According to transition-state theory on ωB97M-V//r2SCAN+rVV10, the reaction O-H* + Si(NCO)4 → O-Si(NCO)3* + HNCO at a full inhibitor layer of (dimethylamino)trimethylsilane (bound by SiMe3(NMe2) + H* → SiC3H9* + C2H7N; 2.8 per nm²) on amorphous SiO2 film surface with an areal OH density of 4.1/nm² (surface cell area 1.45 nm², p = 10 Pa) (remark: not checked against measurements; one patch of a glass that a learned potential made; the slab has a lower form; with estimated vibrations) has a base-10 logarithm of the unimolecular rate constant from the adsorbed state in s⁻¹ at 250 °C of -14.8.